Computed values

1. BaScCuTe2Se in Cmc21: PBEsol ΔH_mix relative to BaScCuTe3 (Cmcm) and BaScCuSe3 (Cmcm) 17.79 meV per atom
2. ordered BaScCuTe1.5Se1.5 in Cm: PBEsol ΔH_mix relative to BaScCuTe3 (Cmcm) and BaScCuSe3 (Cmcm) 23.79 meV per atom